Calculated properties

ClCuI (space group C2/m, monoclinic)
functional: r2SCAN+D3(BJ)
ΔH$_{f}$: -0.54 eV per atom

BaGa$_{5}$ (space group P6/mmm, hexagonal)
functional: HSE06
remark: doubtful: it includes the strain energy of another functional's geometry
ΔH$_{f}$: -0.29 eV per atom

Ca$_{3}$GaIn (space group Cmcm, orthorhombic)
functional: PBEsol
ΔH$_{f}$: -0.39 eV per atom

Al$_{4}$CaPo$_{8}$Sr (space group P422, tetragonal)
functional: r2SCAN+rVV10
ΔH$_{f}$: -0.65 eV per atom

cubic GeMg$_{2}$
functional: HSE06
remark: doubtful: it includes the strain energy of another functional's geometry
ΔH$_{f}$: -0.32 eV per atom
expt.: formation enthalpy = -114 kJ/mol

LuHf2In5 (space group Cmmm)
functional: PET-OMAD-S (machine-learned potential)
ΔH$_{f}$: -0.20 eV per atom

Ba$_{2}$PbSn$_{3}$Te$_{6}$ (space group Cm, monoclinic)
functional: PBEsol
ΔH$_{f}$: -0.76 eV per atom

GaIn$_{7}$Se$_{8}$ (space group Cm, monoclinic)
functional: LDA
remark: doubtful: it includes the strain energy of another functional's geometry
ΔH$_{f}$: -0.49 eV per atom

Li$_{2}$Lu$_{3}$NaRh$_{3}$Sb$_{3}$ (space group Imm2, orthorhombic)
functional: AM05
remark: doubtful: it includes the strain energy of another functional's geometry
ΔH$_{f}$: -0.71 eV per atom

Pb8Sn2S8TeSe (space group Amm2)
functional: PBEsol
ΔH$_{f}$: -0.51 eV per atom

AgAuCd4Ga2O8 (space group C2)
functional: SevenNet-0 (machine-learned potential)
ΔH$_{f}$: -1.04 eV per atom

Ag$_{5}$Au$_{4}$In$_{4}$Ni$_{3}$ (space group P-43m, cubic)
functional: TPSS
remark: doubtful: it includes the strain energy of another functional's geometry
ΔH$_{f}$: -0.03 eV per atom

CoSSeTi$_{3}$Zr$_{3}$ (space group P-6, hexagonal)
functional: MACE-MPA-0 (machine-learned potential)
ΔH$_{f}$: -0.77 eV per atom

InMg$_{4}$Ti (space group Amm2, orthorhombic)
functional: vdW-DF
remark: doubtful: it includes the strain energy of another functional's geometry
ΔH$_{f}$: 0.08 eV per atom

InScSe$_{2}$ (space group R-3m, rhombohedral)
functional: r2SCAN
ΔH$_{f}$: -1.37 eV per atom

ordered MoS0.5Se0.5Te (space group Cm), atomically thin sheet, 1 layer
functional: SCAN+rVV10
remark: doubtful: it includes the strain energy of another functional's geometry
ΔH$_{f}$: -0.48 eV per atom

P$_{3}$Tc (space group Pnma, orthorhombic)
functional: LDA
remark: doubtful: it includes the strain energy of another functional's geometry
ΔH$_{f}$: -0.54 eV per atom

Co$_{2}$Ni$_{3}$ (space group I4/mmm, tetragonal)
functional: HSE06
remark: doubtful: it includes the strain energy of another functional's geometry
ΔH$_{f}$: -0.07 eV per atom

Co2Ni3As2 (space group Ibam)
functional: PBEsol
ΔH$_{f}$: -0.23 eV per atom

V5Cr (space group Cmmm)
functional: PET-OMat-S (machine-learned potential)
ΔH$_{f}$: -0.02 eV per atom

AgSr$_{4}$ (space group I4/m, tetragonal)
functional: HSE06
remark: doubtful: it includes the strain energy of another functional's geometry
ΔH$_{f}$: -0.06 eV per atom

Cd$_{3}$Mg$_{2}$S$_{4}$Te (space group R3m, rhombohedral)
functional: PBEsol
ΔH$_{f}$: -0.81 eV per atom

Mg$_{4}$STe$_{3}$ (space group Cm, monoclinic)
functional: PET-OMAD-S (machine-learned potential)
ΔH$_{f}$: -0.94 eV per atom

Hf2SiGeO8 (space group I-4m2)
functional: WC
remark: doubtful: it includes the strain energy of another functional's geometry
ΔH$_{f}$: -2.96 eV per atom